Simulation summary

crystal, symmetry, case, method, remark, result
Ca2Pt7GaP3, I-4m2, "neutral vacancy on the Pt sublattice (site 3 of 4), supercell of 26 atoms", DFT-HSE06, -, N(E) within ~0.4 eV of E_F 0.278 states/eV per atom
MgLa4N, P-1, -, DFT (LDA), -, N(E) within ~0.4 eV of E_F 1.015 states/eV per atom
Nb5WC2N4, Imm2, "neutral vacancy on the N sublattice (next to 6 Nb), supercell of 24 atoms", r2SCAN+SOC, -, N(E) within ~0.4 eV of E_F 0.274 states/eV per atom
Nb6FeRh, Pm-3, -, DFT-HSE06, -, N(E) within ~0.4 eV of E_F 0.498 states/eV per atom
LaN2, I4/mmm, "C substituting for N, 6.25% C", DFT-HSE06, -, N(E) within ~0.4 eV of E_F 0.418 states/eV per atom
Ta2Nb2Mn, I4/mmm, "W dopant on a Ta site, 1-in-10 replacement", DFT-PBEsol, -, N(E) within ~0.4 eV of E_F 0.819 states/eV per atom
Sc8C3O, R-3m, "Mo substituting for Sc (next to 3 C), 1 in 16", DFT (LDA), -, N(E) within ~0.4 eV of E_F 0.745 states/eV per atom
LuPdSn, P31m, "neutral native Lu interstitial, supercell of 27 atoms", r2SCAN+SOC, -, N(E) within ~0.4 eV of E_F 0.370 states/eV per atom
CaMg2Cu2, I4/mmm, "neutral Ca on the Cu site, supercell of 25 atoms", DFT-r2SCAN, -, N(E) within ~0.4 eV of E_F 0.489 states/eV per atom
Pt2Te, C2/m, "Pd dopant on a Pt site (8-fold site), 1-in-24 replacement", DFT-PBEsol, -, N(E) within ~0.4 eV of E_F 0.467 states/eV per atom
Chevrel-phase Mo6TlS8, -, "Se dopant on a S site (3-fold site), 1-in-16 replacement", rSCAN, -, N(E) within ~0.4 eV of E_F 0.572 states/eV per atom
Sc6Ru5Sn, C2/m, -, r2SCAN+SOC, -, N(E) within ~0.4 eV of E_F 0.405 states/eV per atom
CrAu5, Cmmm, "Fe substituting for Cr, 1 in 4", DFT-r2SCAN, "doubtful: the run may have ended in a false, metastable or unconverged electronic or spin state", N(E) within ~0.4 eV of E_F 0.370 states/eV per atom; spin polarization ratio near the Fermi energy 9.64 %; total spin magnetic moment of the cell 1.064 μB
PtPd3P, C2/m, "Ir substituting for Pt, 1 in 6", DFT-PBEsol, -, N(E) within ~0.4 eV of E_F 0.510 states/eV per atom
Ta6GaSb, Pm-3, "neutral Ta vacancy, 32-atom cell", r2SCAN+SOC, -, N(E) within ~0.4 eV of E_F 0.836 states/eV per atom
Sc3Ni4P4, C2/m, "neutral P vacancy (6-fold site), 33-atom cell", HSE12s, -, N(E) within ~0.4 eV of E_F 0.276 states/eV per atom
1T-NbSe2, P-3m1, "Zr substituting for Nb, 11.1% Zr", DFT-HSE06, -, N(E) within ~0.4 eV of E_F 0.447 states/eV per atom
TiSiNbGe3, C2, "neutral Si-on-Nb antisite, 36-atom cell", rev-vdW-DF2, -, N(E) within ~0.4 eV of E_F 0.386 states/eV per atom
ScPt2Si2, P4/nmm, "Sn dopant on a Si site (4-fold site), 1-in-16 replacement", HISS, -, N(E) within ~0.4 eV of E_F 0.299 states/eV per atom
NbMoAg2Al4, Pmm2, -, DFT-PBEsol, -, N(E) within ~0.4 eV of E_F 0.654 states/eV per atom
Zr5Zn2Sn, Fmmm, "neutral Sn vacancy, 32-atom cell", WC, -, N(E) within ~0.4 eV of E_F 1.327 states/eV per atom
A15 V3Pt, -, "Co dopant on a Pt site, 1-in-8 replacement", HSE12s, -, N(E) within ~0.4 eV of E_F 0.736 states/eV per atom
YNiIn, P31m, "Hf substituting for Y, 1 in 9", DFT-PBEsol, -, N(E) within ~0.4 eV of E_F 0.688 states/eV per atom
Ca2MnIr4P3, P-4m2, "Cu dopant on an Ir site (site 2 of 3), 12.5% Cu substitution", r2SCAN+rVV10, not the ground state, N(E) within ~0.4 eV of E_F 0.495 states/eV per atom; spin polarization ratio near the Fermi energy -0.89 %; total spin magnetic moment of the cell 7.417 μB; maximum site-projected spin moment 3.592 μB
L12 TiAl3, Pm-3m, "Ni substituting for Ti, 11.1% Ni", DFT-r2SCAN, -, N(E) within ~0.4 eV of E_F 0.445 states/eV per atom
HfTa5C6, C2/m, -, HISS, -, N(E) within ~0.4 eV of E_F 0.218 states/eV per atom
V3Mo, Fm-3m, "neutral V vacancy (next to 4 Mo and 4 V), 32-atom cell", DFT (LDA), -, N(E) within ~0.4 eV of E_F 1.297 states/eV per atom
Pd2AlS3, Cm, -, DFT-PBEsol, -, N(E) within ~0.4 eV of E_F 0.331 states/eV per atom
Ti3TaAl4, C2/m, -, optB88-vdW, -, N(E) within ~0.4 eV of E_F 0.748 states/eV per atom
PdAu4In2, Cmmm, "neutral Pd on the In site, supercell of 28 atoms", DFT-r2SCAN, -, N(E) within ~0.4 eV of E_F 0.344 states/eV per atom
α-cobalt, P63/mmc, "substitutional Ti, 6.25% Ti substitution", vdW-DF2, doubtful, N(E) within ~0.4 eV of E_F 1.188 states/eV per atom; spin polarization ratio near the Fermi energy -27.15 %; total spin magnetic moment of the cell 19.56 μB; maximum site-projected spin moment 1.442 μB
rock-salt indium(III) arsenide, Fm-3m, "Au dopant on an In site, 1-in-27 replacement", optPBE-vdW, doubtful, N(E) within ~0.4 eV of E_F 0.473 states/eV per atom